First-principles data

1. the reaction Cu(dmap)2* → Cu(CH3N(CH3)CH2CH(CH2)O)(dmap)* + H* on Al-terminated θ-CuAl2(001) precovered with 2.7 C2H5 per nm², 1.83 nm² cell, dmap: 1-dimethylamino-2-propoxide: r2SCAN+rVV10//rev-vdW-DF2 (remark: the same calculation in rev-vdW-DF2 missed its lab check on clean surfaces' barriers; the surface itself rearranges; an adsorbed state may be short-lived) activation barrier relative to the adsorbed reactant 1.58 eV
2. transfer of the cyclic CCHCHCHCH ligand from adsorbed Ir(cyclo[CCHCHCHCH])(CO)2 to the Ir(100) surface, giving Ir(CO)2* and cyclo[CCHCHCHCH]*: RPBE//rev-vdW-DF2 (remark: an adsorbate's ring lies on the surface, and has nearly left its metal) activation barrier relative to the adsorbed reactant 0.72 eV
3. cleavage of HCOOH* into HCOO* and H* on the (0001) face of ruthenium predosed with 3.1 Me-amd per square nanometre, 1.59 nm² cell, Me-amd: N,N'-dimethylacetamidinate: optB88-vdW//rev-vdW-DF2 (remark: the same calculation in rev-vdW-DF2 missed its lab check on clean surfaces' barriers) activation barrier relative to the adsorbed reactant 0.15 eV, reverse activation energy relative to the separately adsorbed products 1.10 eV
4. reaction Co(iPr-amd)2* → Co(CH3CH(CH2)NC(CH3)NCH(CH3)CH3)(iPr-amd)* + H* on Co/Si-terminated CoSi(100) precovered with 2.6 CH3 per nm², 1.56 nm² cell, iPr-amd: N,N'-diisopropylacetamidinate: rev-vdW-DF2 (remark: this method missed its lab check on clean surfaces' barriers; a bond is so stretched that an adsorbate may be little more than its pieces) activation barrier relative to the adsorbed reactant 1.01 eV
5. the reaction RhCp(CO)2* → Rh(CO)2* + (Cp)* on Rh(111) precovered with 7.6 CO per nm², 1.57 nm² cell: rev-vdW-DF2 (remark: this method missed its lab check on clean surfaces' barriers; DFT didn't follow the whole path) activation barrier relative to the adsorbed reactant 1.47 eV, E_a,app (from the gas-phase reactant) -1.33 eV
6. Hf(NH3)I4* → Hf(NH2)I4* + H* on Hf/N-terminated HfN(100): optB88-vdW//rev-vdW-DF2 (remark: the same calculation in rev-vdW-DF2 missed its lab check; a much lower path may exist) activation barrier relative to the adsorbed reactant 1.77 eV
7. the reaction SiH3N(CH3)2* → SiH2N(CH3)2* + H* on Si-terminated NbSi2(10-12) precovered with 16.3 F per nm², 1.53 nm² cell: rev-vdW-DF2 (remark: this method missed its lab check on clean surfaces' barriers; the surface itself rearranges; it may split as it lands; the layer has a lower arrangement that the search missed; the layer rearranges into a higher form than its reference, and a lower one may exist; may include a further rebuilding of the surface) activation barrier relative to the adsorbed reactant 0.93 eV
8. CH3C(CH3)C(CH3)CH3* → CH3C(CH2)C(CH3)CH3* + H* on Al/Ru-terminated RuAl(110): RPBE//rev-vdW-DF2 (remark: the reactant is unbound in this method, so this means little) activation barrier relative to the adsorbed reactant 0.41 eV
9. elementary reaction W(CH3)6* → W(CH2)(CH3)5* + H* on Si-terminated WSi2(112) (tetragonal phase) at a preadsorbed Si coverage of 14.5 nm⁻², cell cross-section 1.24 nm^2: rev-vdW-DF2 (remark: this method missed its lab check on clean surfaces' barriers; an adsorbed state may be short-lived; the search may have missed a lower arrangement of the layer; a lower path, on which other bonds change too, may exist; the barrier may be too low, as DFT didn't follow the whole path) activation barrier relative to the adsorbed reactant 2.00 eV
10. reaction ZrCpCl3* → ZrCpCl2* + Cl* on Si-terminated ZrSi2(021) (axes c < a < b): RPBE//rev-vdW-DF2 (remark: the barrier may be too low, as DFT didn't follow the whole path; the reactant is unbound in this method, so this means little) activation barrier relative to the adsorbed reactant 0.16 eV
11. the reaction Si2H6* → SiH3SiH2* + H* on Si-terminated NiSi2(111) precovered with 9.5 Cl per nm², 1.15 nm² cell: r2SCAN+rVV10//rev-vdW-DF2 (remark: the same calculation in rev-vdW-DF2 missed its lab check on clean surfaces' barriers; the surface itself rearranges; the layer rearranges into a higher form than its reference, and a lower one may exist) activation barrier relative to the adsorbed reactant 1.63 eV, reverse activation energy relative to the separately adsorbed products 1.09 eV, E_a,app (from the gas-phase reactant) 1.38 eV
12. dissociation of adsorbed CH3CH(CH3)OH into adsorbed CH3CH(CH2)OH and H on PF3-precovered Mo(110) (3.6 PF3 per nm²), cell cross-section 1.12 nm^2: RPBE//rev-vdW-DF2 activation barrier relative to the adsorbed reactant 0.95 eV, ΔΔE_TS (covered − clean, each vs. gas phase) -0.10 eV
13. elementary step SiBrI3* → SiI3* + Br* on Si-terminated MoSi2(10-11) (hexagonal phase): r2SCAN+rVV10//rev-vdW-DF2 (remark: the same calculation in rev-vdW-DF2 missed its lab check) activation barrier relative to the adsorbed reactant 0.77 eV, E_a,app (from the gas-phase reactant) 0.04 eV
14. dissociation of adsorbed SiH2Cl2 into SiH2Cl* and Cl* on the Ru/Si-terminated (110) surface of CsCl-type RuSi at an O precoverage of 12.3 nm⁻², cell cross-section 0.97 nm^2: optB88-vdW//rev-vdW-DF2 (remark: the same calculation in rev-vdW-DF2 missed its lab check on clean surfaces' barriers; the surface itself rearranges; it may split as it lands; the layer has a lower arrangement that the search missed; the layer rearranges into a higher form than its reference, and a lower one may exist; the search may have missed a lower arrangement of the layer; may include a further rebuilding of the surface; only an estimate, as no saddle converged) activation barrier relative to the adsorbed reactant 2.23 eV
15. the reaction SiHN(CH2CH(CH3)(O))(CH3)2* → SiN(CH2CH(CH3)(O))(CH3)2* + H* on Ni(111): optB88-vdW//rev-vdW-DF2 (remark: the same calculation in rev-vdW-DF2 missed its lab check) activation barrier relative to the adsorbed reactant 0.37 eV
16. Ni(CH2CHCH2)2* → Ni(CH2CHCH2)* + CH2CHCH2* over Ni-terminated δ-Ni2Si (100) (b < a < c): optB88-vdW//rev-vdW-DF2 (remark: the same calculation in rev-vdW-DF2 missed its lab check) activation barrier relative to the adsorbed reactant 0.35 eV
17. CH2N(CH2)CH2(ads) → CH2N(CH)CH2(ads) + H(ads) on the Pt(111) surface: rev-vdW-DF2 (remark: this method missed its lab check) activation barrier relative to the adsorbed reactant 1.59 eV
18. reaction Al(acac)(CH3)* → Al(CH3)* + acac* on Al/Cu-terminated η2-CuAl(001) (axes b < c < a), acac: acetylacetonate: optB88-vdW//rev-vdW-DF2 (remark: the same calculation in rev-vdW-DF2 missed its lab check) activation barrier relative to the adsorbed reactant 1.78 eV
19. reaction Al(C2H5)2(acac)* → Al(C2H5)(acac)* + C2H5* on Al-terminated Ni2Al3(10-11), acac: acetylacetonate: RPBE//rev-vdW-DF2 activation barrier relative to the adsorbed reactant 0.42 eV, E_a,app (from the gas-phase reactant) -0.39 eV
20. the reaction SiF2CH3* → SiFCH3* + F* on Si/Ti-terminated Ti5Si3(0001): optB88-vdW//rev-vdW-DF2 (remark: the same calculation in rev-vdW-DF2 missed its lab check; the program warned about an electronic state) activation barrier relative to the adsorbed reactant 1.16 eV
21. surface reaction Co(Me-amd)* -> Co* + Me-amd* on CoSi2(110) exposing both Co and Si in the top layer, Me-amd: N,N'-dimethylacetamidinate: optB88-vdW//rev-vdW-DF2 (remark: the same calculation in rev-vdW-DF2 missed its lab check) activation barrier relative to the adsorbed reactant 0.49 eV
22. reaction NiCp(NO)* → Ni(NO)* + (Cp)* on Al/Ni-terminated NiAl(110) precovered with 2.1 CH3CH(CH2)CH3 per nm², cell cross-section 0.94 nm^2: r2SCAN+rVV10//rev-vdW-DF2 (remark: the same calculation in rev-vdW-DF2 missed its lab check on clean surfaces' barriers; a lower path may have been missed; DFT didn't follow the whole path) activation barrier relative to the adsorbed reactant 2.51 eV, E_a,app (from the gas-phase reactant) -0.31 eV
23. the reaction AlH3(N(CH3)3)* → AlH2(N(CH3)3)* + H* on Al-terminated Al3Ta(110) precovered with 7.2 CH3 per nm², 1.4 nm² cell: RPBE//rev-vdW-DF2 (remark: an adsorbed state may be short-lived; the layer has a lower arrangement that the search missed; only an estimate, as no saddle converged; the reactant is unbound in this method, so this means little) activation barrier relative to the adsorbed reactant 0.12 eV
24. H loss from adsorbed Ni(CH2CHCH2)2 to give Ni(CH2CHCH2)(CH2CHCH)* and H* on Ni/Si-terminated NiSi(111) with 7.8 atoms/nm² of predeposited Ni, cell cross-section 1.16 nm^2: rev-vdW-DF2 (remark: this method missed its lab check on clean surfaces' barriers; an adsorbed state may be short-lived; the barrier may be far too high, as the path may not begin at the reactant's lowest pose; a lower path, on which other bonds change too, may exist) activation barrier relative to the adsorbed reactant 1.14 eV